Task: estimate the AMSET without the carriers' screening of phonons (r2SCAN's bands fitted to HSE06's, with spin-orbit coupling) result for GaAl2Sb3 (Cc).
Answer: polar optical phonon (POP) fraction of intrinsic hole scattering at 600 K 84 %, ratio of the maximum p-type power factor along the best axis to the worst-axis power factor at the same carrier concentration (AMSET, 600 K) 1.0, peak thermoelectric power factor (PF) for holes along the most favorable axis calculated with AMSET at 600 K 35.0 μW/(cm K²), hole conductivity σp from AMSET (10¹⁹ holes/cm³, 600 K) 209 S/cm and hole mobility at p = 10¹⁹ cm⁻³ and 600 K (AMSET) 131 cm²/(V s)

Q: What does AMSET without the carriers' screening of phonons (r2SCAN's bands fitted to HSE06's, with spin-orbit coupling) give for MgCu2GeTe4 (I-42m)?
A: The polar optical phonon (POP) fraction of intrinsic hole scattering at 600 K is 86 %, the ratio of the maximum p-type power factor along the best axis to the worst-axis power factor at the same carrier concentration (AMSET, 600 K) is 1.0, the peak thermoelectric power factor (PF) for holes along the most favorable axis calculated with AMSET at 600 K is 34.9 μW/(cm K²), the hole conductivity σp from AMSET (10¹⁹ holes/cm³, 600 K) is 156 S/cm and the hole mobility at p = 10¹⁹ cm⁻³ and 600 K (AMSET) is 97 cm²/(V s).

Q: What does AMSET without the carriers' screening of phonons (r2SCAN's bands fitted to HSE06's, with spin-orbit coupling) give for In4HgP4S (R3m)?
A: The polar optical phonon (POP) fraction of intrinsic hole scattering at 600 K is 95 %, the ratio of the maximum p-type power factor along the best axis to the worst-axis power factor at the same carrier concentration (AMSET, 600 K) is 1.2, the peak thermoelectric power factor (PF) for holes along the most favorable axis calculated with AMSET at 600 K is 15.4 μW/(cm K²), the hole conductivity σp from AMSET (10¹⁹ holes/cm³, 600 K) is 22 S/cm and the hole mobility at p = 10¹⁹ cm⁻³ and 600 K (AMSET) is 14 cm²/(V s).

Q: What does AMSET without the carriers' screening of phonons (r2SCAN's bands fitted to HSE06's, with spin-orbit coupling) give for ScCdCuTl2Te4 (C2/m)?
A: The polar optical phonon (POP) fraction of intrinsic hole scattering at 600 K is 98 %, the ratio of the maximum p-type power factor along the best axis to the worst-axis power factor at the same carrier concentration (AMSET, 600 K) is 28.0, the peak thermoelectric power factor (PF) for holes along the most favorable axis calculated with AMSET at 600 K is 15.8 μW/(cm K²), the hole conductivity σp from AMSET (10¹⁹ holes/cm³, 600 K) is 11 S/cm and the hole mobility at p = 10¹⁹ cm⁻³ and 600 K (AMSET) is 7 cm²/(V s).

Q: What does AMSET without the carriers' screening of phonons (r2SCAN's bands fitted to HSE06's, with spin-orbit coupling) give for Cu2HgSiTe4 (Pmn21)?
A: The polar optical phonon (POP) fraction of intrinsic hole scattering at 600 K is 94 %, the ratio of the maximum p-type power factor along the best axis to the worst-axis power factor at the same carrier concentration (AMSET, 600 K) is 1.1, the peak thermoelectric power factor (PF) for holes along the most favorable axis calculated with AMSET at 600 K is 17.0 μW/(cm K²), the hole conductivity σp from AMSET (10¹⁹ holes/cm³, 600 K) is 61 S/cm and the hole mobility at p = 10¹⁹ cm⁻³ and 600 K (AMSET) is 38 cm²/(V s).

Task: estimate the AMSET without the carriers' screening of phonons (r2SCAN's bands fitted to HSE06's, with spin-orbit coupling) result for Zn2Si2SbAs3 (C2).
Answer: polar optical phonon (POP) fraction of intrinsic hole scattering at 600 K 88 %, ratio of the maximum p-type power factor along the best axis to the worst-axis power factor at the same carrier concentration (AMSET, 600 K) 1.2, hole conductivity σp from AMSET (10¹⁹ holes/cm³, 600 K) 156 S/cm and hole mobility at p = 10¹⁹ cm⁻³ and 600 K (AMSET) 98 cm²/(V s)